DFT results

Compound  Space group  Case  Functional  Remark  ¹⁷O Fermi contact term [MHz]  Anisotropic ¹⁷O hyperfine coupling constant b (A∥ = a + 2b) [MHz]  ¹⁷O nuclear quadrupole coupling e²Qq/h [MHz]  N↑ − N↓ in the atom's Voronoi cell [electrons]
monoclinic hafnium(IV) oxide  P2_1/c  Sr_Hf–Ta_Hf, charge 0, spin 1/2, about C1 symmetry, nucleus: O with 2 Hf at 2.03 to 2.09 Å, 1 O at 2.08 Å and 1 Sr at 2.37 Å, with the most spin  DD-PBE0 on HSE06 geometries  -  -51.7  -88.5  -8.78  0.541
α-quartz silicon(IV) oxide  -  Ga_Si–Mg_Si, charge 0, spin 1/2, about C1 symmetry, nucleus: O with 1 O at 1.33 Å and 1 Si at 1.72 Å, 1.33 Å from the atom with the most spin  DD-PBE0 on HSE06 geometries  -  -41.3  -56.5  -14.4  0.288
rutile germanium(IV) oxide  -  Al_Ge–N_O, charge +1, spin 1/2, about C1 symmetry, nucleus: O with 3 Ge at 1.85 to 1.92 Å, 2.5 Å from the atom with the most spin  PBEsol on HSE06 geometries  this charge is never the stable one  -4.80  -4.59  7.38  0.025
monoclinic ZrO2  P21/c  Bi on Zr's site, charge 0, spin 1/2, about C1 symmetry, nucleus: O with 3 Zr at 2.13 to 2.26 Å and 1 Bi at 2.35 Å, 2.35 Å from the atom with the most spin  DD-PBE0 on HSE06 geometries  this charge is never the stable one  -26.2  -9.74  -2.04  0.062